Computed values

PBEsol run on BaMgS2O8 (R-3), (10-10) in-plane biaxial strain of -1.2% finished: volume = 12.4 Å³/atom
PBEsol run on In2GaAl2As5 (I-4m2) finished: volume = 24.8 Å³/atom
MACE-MPA-0 (machine-learned potential) run on YNi2Al3 (P6/mmm) finished: volume = 15.9 Å³/atom
r2SCAN run on CuSi2P3 (Imm2), at 9 GPa finished: volume = 16.6 Å³/atom